Calculated properties

* Y₃RuO₇ (space group C222₁, orthorhombic): r²SCAN average Y Bader charge 2.25 e, average Ru Bader charge 2.18 e, average O Bader charge -1.28 e
* Sc3CoCu (space group Fmmm): r²SCAN bulk modulus 82 GPa